DFT results

Task: estimate the r²SCAN result for Hg6Te5Se [Pm].
Answer: formation energy referenced to the R3m phases of HgSe and HgTe 6.432 meV atom⁻¹